Simulation summary

crystal	symmetry	theory	remark	result
SrAg$_2$Se$_2$	I4/mmm, #139	BLYP	-	lowest ω$_{opt}$(Γ) (< 0 if imaginary) 32.91 cm-1
Rb$_2$NaInBr$_4$	P2/m, #10	r2SCAN	-	ε$_s$ 10.0
Ti$_2$CuPd$_5$	I4/mmm, #139	r2SCAN	-	enthalpy of formation -0.53 eV/atom
In3GaAl2Sb6	Pmm2	N12	-	enthalpy of formation -0.04 eV/atom
MgCdZn$_2$S$_4$	I-42m, #121	LDA	doubtful: it includes the strain energy of another functional's geometry	enthalpy of formation -0.97 eV/atom
MnSnF6	Fm-3m	PBEsol+U	not the ground state	maximum spin magnetic moment on a single atom 4.599 μ_B
SrAgZnGa$_2$	I-4m2, #119	HSE06	-	theoretical energy gap 0.00 eV
NiCu$_3$Al$_2$	Cmmm, #65	HSE06	-	mean atomic volume 12.4 Å³/atom